With r2SCAN-D4/SMD//B3LYP-D4, we obtain for oxalic-acid-induced cleavage of the Zn-O bond in the Zn(OH)(H2O)2-OGa(OH)2(H2O) cluster model of an In, Ga, Zn or Sn oxide (e.g. IGZO or ITO), in aqueous solution (3 further explicit waters, etchant at 1 mol/L, a path on which the metal first binds the new group) (remark: this method missed its lab check; the change with temperature is unreliable; the metal has fewer neighbors than in many solids, so may react far more easily than its film; the metal may hold too few waters; ωB97M-V's barriers on metals are below measured ones; forms with a further bridge, which can be much lower, were left out) a common logarithm of the transition-state theory (TST) rate per bond per second in 1 molar etchant at 80 °C of 8.1. With ωB97M-V/C-PCM//B3LYP-D4, we obtain for the cleavage of the Ga–N bond by aqueous F⁻ in the GaCl2(H2O)-NHGa(OH)2(H2O) cluster model of GaN (3 further explicit waters, etchant at 1 mol/L, a path on which the metal first binds the new group) (remark: this method missed its lab check; the change with temperature is unreliable; the metal has fewer neighbors than in many solids, so may react far more easily than its film; the metal may hold too few waters; ωB97M-V's barriers on metals are below measured ones; forms with a further bridge, which can be much lower, were left out) a common logarithm of the transition-state theory (TST) rate per bond per second in 1 molar etchant at 80 °C of 7.1. Calculations on the aqueous cleavage of the Sc-N bond of ScCl2(H2O)-NHSc(OH)2(H2O) (a cluster model of ScN) by HCl (3 further explicit waters, etchant at 1 mol/L, its parts already together, a path on which the metal first binds the new group) with ωB97M-V/C-PCM//B3LYP-D4 (remark: this method missed its lab check; the change with temperature is unreliable; the metal has fewer neighbors than in many solids, so may react far more easily than its film; the metal may hold too few waters; ωB97M-V's barriers on metals are below measured ones; forms with a further bridge, which can be much lower, were left out) yield a log10 of the Eyring rate constant per bond (s⁻¹) at 80 °C and 1 M preassociated etchant of 0.3. Calculations on the Si(OSiH3)2(OH)-CH3 + H2SO5 reaction in water (Si–C bond oxidation, low-k OSG cluster model) (3 further explicit waters, etchant at 1 mol/L, its parts already together, multistep oxidation) with r2SCAN-D4/SMD//B3LYP-D4 (remark: this method missed its lab check; the change with temperature is unreliable; B3LYP-D4 and ωB97M-V disagree, so the saddle may be misplaced) yield a log10 of the Eyring rate constant per bond (s⁻¹) at 80 °C and 1 M preassociated etchant of -5.2 and a log10 of the Eyring rate constant per bond (s⁻¹) at 130 °C and 1 M preassociated etchant of -4.3. With PBE0-D3(BJ)/SMD//B3LYP-D4, we obtain for Si-O bond breaking by H2O in the water-solvated Si(OSiH3)2(OH)-OH cluster model of SiO2 (3 further explicit waters, in pure water, associative path) (remark: this method missed its lab check; the change with temperature is unreliable) a log10(k_Eyring/s⁻¹) per bond at 80 °C in pure water of -1.5 and a log10(k_Eyring/s⁻¹) per bond at 160 °C in pure water of -0.7. With PBE0-D3(BJ)/SMD//B3LYP-D4, we obtain for aqueous-phase Sn–O bond scission in the SnO2 cluster model Sn(OH)3-OSn(OH)3 by CH3COOH (3 further explicit waters, etchant at 1 mol/L, a path on which the metal first binds the new group) (remark: this method missed its lab check; the change with temperature is unreliable; the metal has fewer neighbors than in many solids, so may react far more easily than its film; the metal may hold too few waters; ωB97M-V's barriers on metals are below measured ones; forms with a further bridge, which can be much lower, were left out) a common logarithm of the transition-state theory (TST) rate per bond per second in 1 molar etchant at 80 °C of 6.1. Calculations on the H3PO4-assisted hydrolysis of the Si–Si bond in the silicon cluster model Si(SiH3)2F-SiH3 in aqueous solution (3 further explicit waters, etchant at 1 mol/L, associative path) with ωB97M-V/C-PCM//B3LYP-D4 (remark: this method missed its lab check; the change with temperature is unreliable) yield a common logarithm of the transition-state theory (TST) rate per bond per second in 1 molar etchant at 80 °C of -6.0 and a common logarithm of the transition-state theory (TST) rate per bond per second in 1 molar etchant at 160 °C of -4.4. Calculations on aqueous HCl-assisted H2O2 oxidation of the Si-H bond of Si(GeH3)3-H, a cluster model for SiGe (3 further explicit waters, etchant at 1 mol/L, its parts already together, one-step oxidation) with r2SCAN-D4/SMD//B3LYP-D4 (remark: this method missed its lab check; the change with temperature is unreliable) yield a log10 of the Eyring rate constant per bond (s⁻¹) at 80 °C and 1 M preassociated etchant of -0.9. Calculations on the aqueous cleavage of the Si-Cl bond of Si(SiH3)3-Cl (a cluster model of silicon after a halogen's etch) by HF (6 further explicit waters, etchant at 1 mol/L, associative path) with ωB97M-V/C-PCM//B3LYP-D4 (remark: this method missed its lab check; the change with temperature is unreliable; rough, as its top isn't a saddle) yield a common logarithm of the transition-state theory (TST) rate per bond per second in 1 molar etchant at 80 °C of 5.9. Calculations on the Si(CH3)2-O Si-O bond of the ring Si(CH3)2O(SiH2O)3 (a low-k organosilicate cluster model) cleaved by HF2⁻ in water (3 further explicit waters, etchant at 1 mol/L, associative path) with PBE0-D3(BJ)/SMD//B3LYP-D4 (remark: this method missed its lab check; the change with temperature is unreliable) yield a common logarithm of the transition-state theory (TST) rate per bond per second in 1 molar etchant at 80 °C of -0.5. Calculations on the aqueous cleavage of the Ge-O bond of GeF3-OSi(OH)3 (a cluster model of a silicate of Ge) by HCl (3 further explicit waters, etchant at 1 mol/L, its parts already together, associative path) with PBE0-D3(BJ)/SMD//B3LYP-D4 (remark: this method missed its lab check; the change with temperature is unreliable) yield a log10 of the Eyring rate constant per bond (s⁻¹) at 80 °C and 1 M preassociated etchant of 8.8. With r2SCAN-D4/SMD//B3LYP-D4, we obtain for the aqueous cleavage of the Ge-Ge bond of GeH2-Ge on an edge of a ten-atom cage cut from germanium and capped with H, as on a (100) face (a cluster model of germanium) by OH⁻ (3 further explicit waters, etchant at 1 mol/L, direct path with no adduct) (remark: this method missed its lab check; the change with temperature is unreliable; ωB97M-V's barriers for Ge and SiGe are far above those from measured etch rates) a common logarithm of the transition-state theory (TST) rate per bond per second in 1 molar etchant at 80 °C of -3.1. With ωB97M-V/C-PCM//B3LYP-D4, we obtain for the cleavage of the Mo–O bond by HBr in water for the MoO2(OH)-OMoO2OH cluster model of MoO3 (3 further explicit waters, etchant at 1 mol/L, its parts already together, a path on which the metal first binds the new group) (remark: this method missed its lab check; the change with temperature is unreliable; the vibrations don't confirm a saddle; the metal has fewer neighbors than in many solids, so may react far more easily than its film; the metal may hold too few waters; ωB97M-V's barriers on metals are below measured ones; forms with a further bridge, which can be much lower, were left out) a log10 of the Eyring rate constant per bond (s⁻¹) at 80 °C and 1 M preassociated etchant of 5.5. With PBE0-D3(BJ)/SMD//B3LYP-D4, we obtain for the cleavage of the Zr–O bond by H2O2 (O–O bond retained) in water for the ZrF3-OZr(OH)3 cluster model of ZrO2 (3 further explicit waters, etchant at 1 mol/L, a path on which the metal first binds the new group) (remark: this method missed its lab check; the change with temperature is unreliable; the metal has fewer neighbors than in many solids, so may react far more easily than its film; the metal may hold too few waters; ωB97M-V's barriers on metals are below measured ones; forms with a further bridge, which can be much lower, were left out) a common logarithm of the transition-state theory (TST) rate per bond per second in 1 molar etchant at 80 °C of 5.9. Calculations on the HF-mediated cleavage, with H3PO4, of the Si–O bond in the SiO_xN_y cluster Si(NH2)2(OH)–OSiH3 in aqueous solution (3 further explicit waters, etchant at 1 mol/L, its parts already together, associative path) with LC-ωPBE-D3(BJ)/SMD//B3LYP-D4 (remark: this method missed its lab check; the change with temperature is unreliable; probably overstates the barrier, as another protonated group would leave first) yield a log10 of the Eyring rate constant per bond (s⁻¹) at 80 °C and 1 M preassociated etchant of 2.3 and a log10 of the Eyring rate constant per bond (s⁻¹) at 160 °C and 1 M preassociated etchant of 4.2. With ωB97M-V/C-PCM//B3LYP-D4, we obtain for the aqueous cleavage of the Si-O bond of Si(NH2)(OH)2-OSiH3 (a cluster model of silicon oxynitride) by water (helped by H3PO4) (3 further explicit waters, etchant at 1 mol/L, associative path) (remark: this method missed its lab check; the change with temperature is unreliable; probably overstates the barrier, as another protonated group would leave first; rough, as its top isn't a saddle) a common logarithm of the transition-state theory (TST) rate per bond per second in 1 molar etchant at 80 °C of 2.9 and a common logarithm of the transition-state theory (TST) rate per bond per second in 1 molar etchant at 160 °C of 4.3. Calculations on the aqueous cleavage of the Ge-O bond of GeH2(GeH3)-OH (a cluster model of germanium) by water (3 further explicit waters, in pure water, associative path) with ωB97M-V/C-PCM//B3LYP-D4 (remark: this method missed its lab check; the change with temperature is unreliable) yield a log10(k_Eyring/s⁻¹) per bond at 80 °C in pure water of -4.4 and a log10(k_Eyring/s⁻¹) per bond at 160 °C in pure water of -2.7. Calculations on the HF-mediated cleavage, with HCl, of the Si–N bond in the SiO_xN_y cluster Si(OSiH3)(NH2)2–NHSiH3 in aqueous solution (3 further explicit waters, etchant at 1 mol/L, its parts already together, associative path) with LC-ωPBE-D3(BJ)/SMD//B3LYP-D4 (remark: this method missed its lab check; the change with temperature is unreliable; probably overstates the barrier, as another protonated group would leave first; ωB97M-V's Si-N barriers are far below those from measured etch rates) yield a log10 of the Eyring rate constant per bond (s⁻¹) at 80 °C and 1 M preassociated etchant of 7.5. With LC-ωPBE-D3(BJ)/SMD//B3LYP-D4, we obtain for Hf–N bond cleavage in HfF3-NHHf(OH)3 (a cluster model of an oxidized hafnium nitride surface) by HCl in aqueous solution (3 further explicit waters, etchant at 1 mol/L, its parts already together, a path on which the metal first binds the new group) (remark: this method missed its lab check; the change with temperature is unreliable; the metal has fewer neighbors than in many solids, so may react far more easily than its film; the metal may hold too few waters; ωB97M-V's barriers on metals are below measured ones; forms with a further bridge, which can be much lower, were left out) a log10 of the Eyring rate constant per bond (s⁻¹) at 80 °C and 1 M preassociated etchant of 2.5. Calculations on Si-O bond breaking by H2O in the water-solvated Si(OH)2F-OSi(OH)3 cluster model of SiO2 (2 further explicit waters, in pure water, associative path) with DLPNO-CCSD(T)/CBS//B3LYP-D4 plus ωB97M-V/SMD solvation (remark: this method missed its lab check; the change with temperature is unreliable) yield a log10(k_Eyring/s⁻¹) per bond at 80 °C in pure water of 0.7 and a log10(k_Eyring/s⁻¹) per bond at 160 °C in pure water of 0.9. Calculations on the aqueous cleavage of the Sn-O bond of SnF3-OSn(OH)3 (a cluster model of SnO2) by H3PO4 (3 further explicit waters, etchant at 1 mol/L, a path on which the metal first binds the new group) with ωB97M-V/C-PCM//B3LYP-D4 (remark: this method missed its lab check; the change with temperature is unreliable; rough, as its top isn't a saddle; the metal has fewer neighbors than in many solids, so may react far more easily than its film; the metal may hold too few waters; ωB97M-V's barriers on metals are below measured ones; forms with a further bridge, which can be much lower, were left out) yield a common logarithm of the transition-state theory (TST) rate per bond per second in 1 molar etchant at 80 °C of 1.2 and a common logarithm of the transition-state theory (TST) rate per bond per second in 1 molar etchant at 160 °C of 3.2. Calculations on Hf–O bond cleavage of the Hf(OH)3–OAl(OH)2(H2O) cluster (a doped/mixed HfO2 model) by H2O2 in water, O–O bond retained (3 further explicit waters, etchant at 1 mol/L, a path on which the metal first binds the new group) with PBE0-D3(BJ)/SMD//B3LYP-D4 (remark: this method missed its lab check; the change with temperature is unreliable; the metal has fewer neighbors than in many solids, so may react far more easily than its film; the metal may hold too few waters; ωB97M-V's barriers on metals are below measured ones; forms with a further bridge, which can be much lower, were left out) yield a common logarithm of the transition-state theory (TST) rate per bond per second in 1 molar etchant at 80 °C of 7.0. Calculations on the cleavage of the Si–O bond by H3PO4 in water for the Si(OSiH3)(OH)2-OSiH3 cluster model of SiO2 (2 further explicit waters, etchant at 1 mol/L, associative path) with ωB97M-V/C-PCM//B3LYP-D4 (remark: this method missed its lab check; the change with temperature is unreliable) yield a common logarithm of the transition-state theory (TST) rate per bond per second in 1 molar etchant at 80 °C of 0.8 and a common logarithm of the transition-state theory (TST) rate per bond per second in 1 molar etchant at 160 °C of 1.0. Calculations on the aqueous cleavage of the Al-N bond of Al(OH)2(H2O)-NHAl(OH)2(H2O) (a cluster model of AlN) by HBr (3 further explicit waters, etchant at 1 mol/L, its parts already together, a path on which the metal first binds the new group) with ωB97M-V/C-PCM//B3LYP-D4 (remark: this method missed its lab check; the change with temperature is unreliable; the metal has fewer neighbors than in many solids, so may react far more easily than its film; the metal may hold too few waters; ωB97M-V's barriers on metals are below measured ones; forms with a further bridge, which can be much lower, were left out) yield a log10 of the Eyring rate constant per bond (s⁻¹) at 80 °C and 1 M preassociated etchant of 0.8. Calculations on water-induced rupture of the Ge–Ge bond in the model germanium cluster Ge(GeH3)3-GeH3 with the aid of H3PO4 in aqueous medium (3 further explicit waters, etchant at 1 mol/L, direct path with no adduct) with ωB97M-V/C-PCM//B3LYP-D4 (remark: this method missed its lab check; the change with temperature is unreliable; ωB97M-V's barriers for Ge and SiGe are far above those from measured etch rates) yield a common logarithm of the transition-state theory (TST) rate per bond per second in 1 molar etchant at 80 °C of -17.7 and a common logarithm of the transition-state theory (TST) rate per bond per second in 1 molar etchant at 160 °C of -13.8. With PBE0-D3(BJ)/SMD//B3LYP-D4, we obtain for the aqueous cleavage of the Si-Ge bond of SiH2(OH)-GeH3 (a cluster model of SiGe) by OH⁻ with N(CH3)4⁺ (3 further explicit waters, etchant at 1 mol/L, its parts already together, associative path) (remark: this method missed its lab check; the change with temperature is unreliable; ωB97M-V's barriers for Ge and SiGe are far above those from measured etch rates) a log10 of the Eyring rate constant per bond (s⁻¹) at 80 °C and 1 M preassociated etchant of 5.1. Calculations on the aqueous cleavage of the Si-C bond of SiF3-CH3 (a cluster model of a low-k organosilicate) by F⁻ (no further explicit waters, etchant at 1 mol/L, associative path) with r2SCAN-D4/SMD//B3LYP-D4 (remark: this method missed its lab check; rough, as its top isn't a saddle; B3LYP-D4 and ωB97M-V disagree, so the saddle may be misplaced; with so few waters the barrier may be far off) yield a common logarithm of the transition-state theory (TST) rate per bond per second in 1 molar etchant at 25 °C of -29.3. Calculations on the Si(C6H5)(OH)2-OSiH3 cluster (modelling a low-k film or a silane monolayer) undergoing H3O⁺-assisted hydrolysis of its Si-O bond in water (3 further explicit waters, etchant at 1 mol/L, associative path) with PBE0-D3(BJ)/SMD//B3LYP-D4 (remark: this method missed its lab check; the change with temperature is unreliable; probably too high, as the hydronium must stay beside the bond) yield a common logarithm of the transition-state theory (TST) rate per bond per second in 1 molar etchant at 80 °C of -0.7 and a common logarithm of the transition-state theory (TST) rate per bond per second in 1 molar etchant at 160 °C of 0.0. Calculations on Si-N cleavage at SiF2-NH in the silicon nitride ring model SiF2NH(SiH2NH) by HF + H3O⁺ (aq) (3 further explicit waters, etchant at 1 mol/L, its parts already together, associative path) with PBE0-D3(BJ)/SMD//B3LYP-D4 (remark: this method missed its lab check; the change with temperature is unreliable; rough, as its top isn't a saddle; ωB97M-V's Si-N barriers are far below those from measured etch rates) yield a log10 of the Eyring rate constant per bond (s⁻¹) at 80 °C and 1 M preassociated etchant of 7.2. Calculations on the wet-etch scission of the Si-N bond in the silicon-rich nitride cluster Si(SiH3)3-NHSiH3 by HF2⁻ (3 further explicit waters, etchant at 1 mol/L, associative path) with LC-ωPBE-D3(BJ)/SMD//B3LYP-D4 (remark: this method missed its lab check; the change with temperature is unreliable; ωB97M-V's Si-N barriers are far below those from measured etch rates) yield a common logarithm of the transition-state theory (TST) rate per bond per second in 1 molar etchant at 80 °C of 4.3. With PBE0-D3(BJ)/SMD//B3LYP-D4, we obtain for the F⁻ cleavage of the Si-O bond in SiH(CH3)2-OSiH3 in aqueous solution, a cluster representing a silylated oxide or low-k film (3 further explicit waters, etchant at 1 mol/L, associative path) (remark: this method missed its lab check; the change with temperature is unreliable) a common logarithm of the transition-state theory (TST) rate per bond per second in 1 molar etchant at 80 °C of 0.6. With ωB97M-V/C-PCM//B3LYP-D4, we obtain for Si–O scission by 2 HF(aq) in the Si(OSiH3)2(OH)-OH cluster representing SiO2 (3 further explicit waters, etchant at 1 mol/L, its parts already together, associative path) (remark: this method missed its lab check; the change with temperature is unreliable) a log10 of the Eyring rate constant per bond (s⁻¹) at 80 °C and 1 M preassociated etchant of 0.7.